Calculated properties

According to hybrid DFT (HSE06), the (100) orthorhombic KGeNO surface (Pca2<sub>1</sub>) (8.6 Å film) has a nearest-neighbor distance averaged over all atoms of 1.970 angstrom, a slab thickness between the outermost nuclei of 7.175 angstrom and a minimum nearest-neighbour distance of 1.700 angstrom. According to DFT (PBEsol), the (010) monoclinic Sc<sub>6</sub>SiS<sub>5</sub> surface (C2/m) (16.5 Å film) has a density of states within about 0.2 eV of the Fermi energy of 0.490 states/eV per atom.